Computed values

We ran DFT (PBEsol) on VW2 (I4/mmm) (+1.5% [001]/[110] shear strain) and found that its electronic density of states near the Fermi level (within about 0.2 eV) is 0.443 states/eV per atom, its average v_F is 6.984 10⁵ m/s, its ΔE vs. the undeformed cell is 1.149 meV per atom and its shear stress is 1.583 GPa.
When Mg2Y3Sn (P-3m1) is calculated with optB86b-vdW, the electronic density of states near the Fermi level (within about 0.2 eV) is 0.732 states/eV per atom.
When CaRuIrAs2 (I-4m2) is calculated with DFT (LDA), the electronic density of states near the Fermi level (within about 0.2 eV) is 0.374 states/eV per atom.
We ran rMS-RPBEl on AgAs (P-3m1) and found that its electronic density of states near the Fermi level (within about 0.2 eV) is 0.407 states/eV per atom and its average v_F is 7.219 10⁵ m/s.
We ran DFT (r2SCAN) on Zr4Al (I4/m) and found that its electronic density of states near the Fermi level (within about 0.2 eV) is 1.188 states/eV per atom, its intraband plasma frequency ω_p (isotropic average) is 3.530 eV, its in-plane Drude plasma frequency is 3.391 eV, its Drude ħω_p (c-axis component) is 3.792 eV, its directionally averaged resistivity–mean free path product is 12.64 10⁻¹⁶ Ω m² and its (ρλ)_ab is 13.83 10⁻¹⁶ Ω m².
We ran DFT (PBEsol) on PdAlTe4 (C2/m) ((001) in-plane biaxial strain of -2.4%, no out-of-plane cell relaxation) and found that its electronic density of states near the Fermi level (within about 0.2 eV) is 0.451 states/eV per atom, its ΔE vs. the undeformed cell is 13.92 meV per atom and its average in-plane normal stress (+ tensile, − compressive) is -4.113 GPa.
We ran rVV10 on Ta4Ti3 (P6/mmm) and found that its electronic density of states near the Fermi level (within about 0.2 eV) is 1.708 states/eV per atom.
When WTi2SiC4 (P3m1) is calculated with TM, the electronic density of states near the Fermi level (within about 0.2 eV) is 0.332 states/eV per atom.
When C15 TiCo2 is calculated with r²SCAN+rVV10, the electronic density of states near the Fermi level (within about 0.2 eV) is 1.339 states/eV per atom.
We ran hybrid DFT (HSE06) on Zn5AuCu2 (I4/mmm) and found that its electronic density of states near the Fermi level (within about 0.2 eV) is 0.227 states/eV per atom.
We ran DFT (r2SCAN) on CuMgBi (C2/m) and found that its electronic density of states near the Fermi level (within about 0.2 eV) is 0.240 states/eV per atom.
When In3Te4 (R-3m) ((0001) biaxial strain, ε = -1%) is calculated with HSE06+D3(BJ), the electronic density of states near the Fermi level (within about 0.2 eV) is 0.175 states/eV per atom, the ΔE vs. the undeformed cell is 1.780 meV per atom and the average in-plane normal stress (+ tensile, − compressive) is -0.986 GPa.